Simulation summary

Crystal & Symmetry & Case & Method & Result \\
\hline
MoP (molybdenum phosphide) & I4$_1$md & (110) face, 5.6 Å slab & DFT-HSE06 & electron work function 4.5 eV \\
TaWSe4 & Pmma & - & rVV10 & electronic density of states near the Fermi level (within about 0.4 eV) 0.518 states/eV per atom \\